Crystal & System & Theory & Remark & Result \\
\hline
hydroxylated hexagonal La2O3(0001), with 10.0 OH per nm² & O atom (in C2H3O2; bonded to C, and to 2 La of the surface; accepting an H bond from O) of the adsorbed product of the step OH* + AcOH → OAc* + H2O, coverage 0.83 per nm² & PBEsol ΔSCF on r²SCAN+rVV10 geometries & not checked against measurements; one of several forms of this termination; the surface is metastable, as it has a lower form; the product may have lower forms; a little less sure, as it converged slowly & core-level O 1s binding-energy shift (relative to O bonded to C in gaseous AcOH) -2.60 eV \\
α-cristobalite SiO$_2$(101) surface with 4.9 single silanol groups per nm² & O atom (in C3H9O4Si; bonded to O and Si; accepting an H bond from O) of the adsorbed product of the step O-SiHMe(OEt)* + O3 → O-SiMe(OEt)(OOOH)* (earlier: SiHMe(OEt)2 binds at O-H and loses OEt as EtOH), coverage 0.61 × 10¹⁴ cm⁻² & PBEsol ΔSCF on r²SCAN+rVV10 geometries & not checked against measurements; the product may have lower forms; less sure, as electrons probably drifted into a level that the hole pulls down & core-level O 1s binding-energy shift (relative to O bonded to O in gaseous O3) -3.01 eV \\